single Nb atom on freestanding 1H-WS2 monolayer with two adjacent S column vacancies (four S atoms missing) (at the transition state for passing through) was studied in r2SCAN+rVV10, where its deformation energy, E_def, of the 2D sheet equals 4.74 eV.
Within r2SCAN+rVV10, single Pb atom on free-standing monolayer 1H-MoS2 with a V_MoS3 vacancy complex (one Mo and three neighbouring S, cut from the upper face) (at the transition state for passing through) is found to have a deformation energy, E_def, of the 2D sheet of 2.67 eV.
Within r2SCAN+rVV10, one Ag atom on free-standing pristine monolayer GaSe (at the transition state for passing through) is found to have a deformation energy, E_def, of the 2D sheet of 2.42 eV.
Within r2SCAN+rVV10, one Ti atom on free-standing pristine monolayer h-BN, at 4% biaxial tension (at the transition state for passing through) is found to have a deformation energy, E_def, of the 2D sheet of 10.68 eV.
Within r2SCAN+rVV10, one Ta atom on free-standing monolayer 1T-TiS2 with one S vacancy in the upper face (at the transition state for passing through) is found to have a deformation energy, E_def, of the 2D sheet of 4.63 eV.
single Li atom on free-standing monolayer 1H-MoS2 with a V_MoS3 vacancy complex (one Mo and three neighbouring S, cut from the upper face) (at the transition state for passing through) was studied in r2SCAN+rVV10, where its deformation energy, E_def, of the 2D sheet equals 0.71 eV.
Within r2SCAN+rVV10, single Ti atom on freestanding 1H-phase MoSe2 monolayer with two Se vacancies on opposite faces at nearest sites (at the transition state for passing through) is found to have a deformation energy, E_def, of the 2D sheet of 4.88 eV.
one Ru atom on free-standing monolayer 1H-MoS2 with O in place of one S of the upper face (at the transition state for passing through) was studied in r2SCAN+rVV10, where its deformation energy, E_def, of the 2D sheet equals 7.18 eV.
Within r2SCAN+rVV10, single Hf atom on freestanding 1H-MoS2 monolayer with two adjacent S vacancies in the top S layer (at the transition state for passing through) is found to have a deformation energy, E_def, of the 2D sheet of 5.34 eV.
single Ni atom on freestanding 1H-MoSe2 monolayer with one Se vacancy in the top Se layer (at the transition state for passing through) was studied in r2SCAN+rVV10, where its deformation energy, E_def, of the 2D sheet equals 2.21 eV.
Within r2SCAN+rVV10, single Sb atom on freestanding 1H-WSe2 monolayer with two adjacent Se vacancies in the top Se layer (at the transition state for passing through) is found to have a deformation energy, E_def, of the 2D sheet of 7.66 eV.
single Rh atom on free-standing monolayer 1H-MoS2 with a V_MoS3 vacancy complex (one Mo and three neighbouring S, cut from the upper face) (at the transition state for passing through) was studied in r2SCAN+rVV10 (remark: the top is a crossing of two electronic states), where its deformation energy, E_def, of the 2D sheet equals 1.47 eV.
Within r2SCAN+rVV10, one Ni atom on free-standing graphene with a six-atom hole (one ring) whose 6 rim atoms are replaced by O (at the transition state for passing through) (remark: the saddle is unconfirmed) is found to have a deformation energy, E_def, of the 2D sheet of 0.10 eV.
Within r2SCAN+rVV10, one Cu adatom on free-standing monolayer h-BN with a tetravacancy (one N and its three neighbours removed) with O substituted at all 6 rim sites (at the transition state for passing through) is found to have a deformation energy, E_def, of the 2D sheet of 0.02 eV.
Within r2SCAN+rVV10, single W atom on freestanding 1H-MoS2 monolayer with two adjacent S vacancies in the top S layer (at the transition state for passing through) is found to have a deformation energy, E_def, of the 2D sheet of 4.21 eV.
single Cd atom on freestanding pristine monolayer 1H-TaS2 (at the transition state for passing through) was studied in rev-vdW-DF2, where its deformation energy, E_def, of the 2D sheet equals 5.64 eV.
Within rev-vdW-DF2, one Pd atom on free-standing pristine monolayer 1H-NbS2 (at the transition state for passing through) is found to have a deformation energy, E_def, of the 2D sheet of 4.57 eV.
Within r2SCAN+rVV10, one W atom on free-standing monolayer 1T-PtSe2 with one Se vacancy in the upper face (at the transition state for passing through) is found to have a deformation energy, E_def, of the 2D sheet of 2.30 eV.
Within rev-vdW-DF2, single Bi atom on freestanding pristine monolayer 1H-NbS2 (at the transition state for passing through) is found to have a deformation energy, E_def, of the 2D sheet of 5.66 eV.
Within r2SCAN+rVV10, one W atom on free-standing monolayer 1H-MoTe2 with one Te vacancy in the upper face (at the transition state for passing through) is found to have a deformation energy, E_def, of the 2D sheet of 1.05 eV.
Within r2SCAN+rVV10, single Ta atom on Se-deficient freestanding monolayer 1T-PtSe2, one Se atom removed from the top surface (at the transition state for passing through) is found to have a deformation energy, E_def, of the 2D sheet of 1.91 eV.
lone Sb atom on a substrate-free pristine 1T-PtSe2 single layer (at the transition state for passing through) was studied in r2SCAN+rVV10, where its deformation energy, E_def, of the 2D sheet equals 4.78 eV.
Within r2SCAN+rVV10, one Ca atom on free-standing monolayer h-BN with a 21.8° tilt boundary of pentagons and heptagons, with N-N bonds (at the transition state for passing through) is found to have a deformation energy, E_def, of the 2D sheet of 9.34 eV.
Within r2SCAN+rVV10, single Ag atom on freestanding pristine monolayer 1H-MoSe2 (at the transition state for passing through) is found to have a deformation energy, E_def, of the 2D sheet of 5.69 eV.